Crystal & Symmetry & Case & Theory & Remark & Result \\
\hline
bare W(110) surface & - & reaction MoCl5 → MoCl4* + Cl*, cell footprint 1.13 nm² & r²SCAN+rVV10 & - & Bader charge of the reacting Mo atom at the transition state 1.13 e; Bader charge of the reacting Cl atom at the transition state -0.59 e \\
initially clean amorphous InGaZnO₄ after adsorption of 12.0 HF/nm² & - & removal of one surface atom as InF3(g), simulation cell with a 1.16 nm² cross-section parallel to the surface & RPBE//r²SCAN+rVV10 & not checked against measurements; a rebuilt layer, which a real surface needn't reach; an upper bound; one patch of a glass that a learned potential made & removal energy of the most easily removed site found, with surface species providing any ligands 2.51 eV \\
OH-terminated α-cristobalite SiO₂(101), 4.9 single SiOH/nm² & - & reaction O-HfBr3* + H2O + H2O → O-HfBr2(OH)* + HBr + H2O (co-reactant's ligand exchange; following O-H* + HfBr4 → O-HfBr3* + HBr; the grafted Hf is bonded to one O and one OH of the surface), cell cross-section 1.63 nm² parallel to the surface & r²SCAN+rVV10 & not checked against measurements & E_ads of both co-adsorbed molecules before reaction (negative if bound) -1.89 eV; reaction energy from separated reactants to separated products 0.21 eV \\
layer of adsorbed SiCl on Si/Ti-terminated C54-phase TiSi₂(131) (lattice parameters a < b < c) & - & 1.11 nm² of surface per periodic cell & rev-vdW-DF2 & not checked against measurements & mean formation energy per adsorbate at 3.6 per nm², referenced to SiH₄(g), HCl(g) and H₂(g) -1.76 eV; mean formation energy per adsorbate at 5.4 per nm², referenced to SiH₄(g), HCl(g) and H₂(g) -1.61 eV; mean formation energy per adsorbate at 7.2 per nm², referenced to SiH₄(g), HCl(g) and H₂(g) -1.48 eV; mean formation energy per adsorbate at 9.0 per nm², referenced to SiH₄(g), HCl(g) and H₂(g) -1.35 eV; mean formation energy per adsorbate at 10.0 per nm², referenced to SiH₄(g), HCl(g) and H₂(g) -1.22 eV \\
tetragonal (P42/nmc) Hf0.5Zr0.5O2 with Dy on 6.25% of the cation sites and compensating vacancies on 1.56% of the O sites & - & stress-free, one quasi-random Hf15Zr15Dy2O63 cell & LDA & not checked against measurements & shortest cell edge in the pseudocubic setting 5.033 Å; bpc (apc ≤ bpc ≤ cpc) 5.046 Å; long-axis lattice parameter of the pseudocubic cell 5.089 Å \\
zinc-blende Ge₀.₅Si₀.₅ & F4̄3m & fluorine in an interstitial position, ordered structure, -1 charge state, defect concentration 1×10²⁰ cm⁻³, electron-phonon scattering neglected & r²SCAN + T-matrix and Boltzmann transport & this method missed its lab check on dopants that give free carriers; the real, disordered material conducts heat much less well & thermal conductivity (lattice part, 200 K) 125 W/(m·K); thermal conductivity (lattice part, 400 K) 68.2 W/(m·K); thermal conductivity (lattice part, 600 K) 47.6 W/(m·K) \\
slab model of the monoclinic HfO₂ (111) surface (P21/c, free-standing, 5 cation layers) & - & 5 H₂O adsorbed on each surface per 49 Å² cell & r²SCAN+rVV10 & not checked against measurements & average net cation charge from Bader analysis in cation layer 1 from the surface, mean of both surfaces 2.66 e; average net cation charge from Bader analysis in cation layer 2 from the surface, mean of both surfaces 2.65 e; average net cation charge from Bader analysis in cation layer 3 from the surface, mean of both surfaces 2.65 e \\
titanium-doped Hf₀.₅Zr₀.₅O₂ in the polar Pca2_1 phase, Ti on 25% of cation sites & - & stress-free, single Hf₁₂Zr₁₂Ti₈O₆₄ special quasirandom structure, collective polarization reversal through the nonpolar tetragonal intermediate & r²SCAN+rVV10 & this method missed its lab check; the tetragonal structure is no minimum here, so the path may pass by others; real films switch at far lower fields & intrinsic coercive field for forward switching, from the steepest slope of the energy path 11.4 MV/cm; backward-switching intrinsic Ec, from the steepest gradient of the energy–polarization path 8.6 MV/cm \\
gas-phase reaction VO(OtBu)3 → VO(OtBu)2 + OtBu & - & - & ωB97M-V//PBE0-D3(BJ) & not checked against measurements; unsure, as CCSD(T) disagrees & ΔH_diss(298 K) of the bond 349.3 kJ/mol; G(products) − G(reactants) at 298 K and 1 bar 278 kJ/mol; G(products) − G(reactants) at 500 K and 1 bar 227 kJ/mol; G(products) − G(reactants) at 700 K and 1 bar 178 kJ/mol \\
Si₃N₄ & P6₃/m & isostructural with β-Si₃N₄, uniaxial deformation normal to the (101̄0) plane, Poisson contraction not allowed & PBEsol & not checked against measurements; the crystal gives way abruptly & uniaxial-strain ideal strength σ_ideal at the first Cauchy stress maximum 54.1 GPa; critical engineering strain εc at peak tensile stress 20 % \\
NiSi₂ & Fm3̄m & off-center substitutional O at the Si site & PBEsol + defect scattering theory & not checked against measurements; the real crystal may never be dilute in its defects & dρ_0/dc (c → 0) 25.6 μΩ cm per at.% \\
TiB₂ & P6/mmm & ruthenium dopant on a boron site & r2SCAN & not checked against measurements; may not be converged with the cell's size & heat of solution of ruthenium (references: bulk Ru and bulk B) 7.36 eV \\
an isolated pair of neutral Br and Pb atoms & - & lowest electronic state found, relative to the separate atoms & scalar-relativistic CCSD(T) & not checked against measurements; lacks spin-orbit coupling, which matters here & interaction potential at an internuclear distance of 1.1 Å 164.1 eV; interaction potential at an internuclear distance of 1.2 Å 107.5 eV; interaction potential at an internuclear distance of 1.3 Å 71.30 eV; interaction potential at an internuclear distance of 1.4 Å 47.38 eV; interaction potential at an internuclear distance of 1.5 Å 31.20 eV; interaction potential at an internuclear distance of 1.6 Å 20.09 eV \\
gaseous ZrH2F & - & name: fluorodihydridozirconium & B2GP-PLYP-D3(BJ)//ωB97X-D3(BJ) & not checked against measurements; a ground state's spin is unsure & adiabatic electron affinity EA_ad 0.67 eV; vertical electron detachment energy of the anion 0.78 eV \\
SiF₄ on (110)-oriented tetragonal MoSi₂ with a mixed Mo/Si terminating layer & - & - & rev-vdW-DF2 & - & maximum F–Si bond distance in the adsorbate 1.59 Å \\
CH₂C* → CH₂* + C* on Ru(101̄5) & - & - & harmonic transition-state theory on r²SCAN+rVV10//rev-vdW-DF2 & the same calculation in rev-vdW-DF2 missed its lab check on barriers & log10 of the forward rate constant in s⁻¹ at 200 °C -0.2; log10 of the forward rate constant in s⁻¹ at 300 °C 2.2; log10 of the forward rate constant in s⁻¹ at 400 °C 3.8; log10 of the backward rate constant in site⁻¹ s⁻¹ at 300 °C and unit coverages 2.8 \\
Nb2CS MAX phase & P63/mmc & r2SCAN structure & HSE06 & - & ρ₀λ product along a (constant mean free path approximation) 9.17 ×10⁻¹⁶ Ω m²; ρλ along the c axis at constant λ 33.3 ×10⁻¹⁶ Ω m²; ρλ product (constant mean free path, from the direction-averaged conductivity) 12.1 ×10⁻¹⁶ Ω m² \\
CH3OH adsorbed on Al-terminated γ-TiAl(110) & - & - & rev-vdW-DF2 & this method missed its lab check & adsorbate binding energy (negative = attractive) -0.71 eV; formation energy (gas-phase references: CH₄, H₂O, H₂) 0.46 eV \\
H-transfer step from adsorbed SiH₃ to the Cu(111) surface, SiH₃* → SiH₂* + H* & - & - & RPBE//rev-vdW-DF2 & not checked against measurements & reaction energy at infinite separation of the adsorbed species 0.20 eV \\
the reaction Al(CH3)2ClF* → Al(CH3)ClF* + CH3* on Al-terminated Al3Ti(110) & - & - & rev-vdW-DF2 & this method missed its lab check & forward activation barrier from the adsorbed reactant 0.88 eV \\
amorphous In₂O₃ & - & O atom (bonded to 4 In at 2.07 to 2.21 Å), quenched, defect-free, sample ID 1 & LAK on r²SCAN geometries & such values missed their lab check; a learned potential made the glass & ¹⁷O quadrupolar coupling constant C_Q -1.43 MHz \\
Si₃Ge:P (space group P-4m2, 4.17% of Si sites, [P] = 1.5×10²¹ cm⁻³) & - & ordered alloy, periodic array of neutral dopants, site beside 4 Si, at the undoped r2SCAN lattice, site symmetry -42m & r2SCAN & not checked against measurements; another form is close in energy, and other methods may prefer it; rough, as the carriers share unlike valleys & mean lattice strain Δa/a on cell relaxation -0.261 %; c-axis strain εc for an unconstrained cell -0.298 %; strain normal to the c axis if the cell were allowed to relax -0.242 %; lattice strain Δa/a0 normalised by the number of dopant atoms per unit volume -1.73 Å^3; calculated band gap change due to dopant-induced lattice strain alone -0.015 eV \\
F on O's site in amorphous In-Ga-Zn oxide (In:Ga:Zn = 3:1:1) & - & at an O site originally bonded to In at 2.09 Å, In at 2.12 Å, In at 2.15 Å & DD-PBE0 & a learned potential made the glass; not checked against measurements; one site in one model & O-vacancy filling reaction energy vs. ½F₂ (q_empty = +2, q_filled = +1, EF at CBM, favorable below zero) -4.65 eV \\
N_O in orthorhombic Hf₀.₅Zr₀.₅O₂ between TiN(111) electrodes with 5.6 extra O per nm² & - & 1.5 Å from the terminating plane of the electrode at interface 1, local bonding 2 Hf + 3 Ti, density per area 6.3×10¹³ cm⁻² & r2SCAN & one site in one model; the oxide holds a little charge at the Fermi level; only its sign was checked against measurements & ΔΦe, positive for increasing effective work function 0.08 eV \\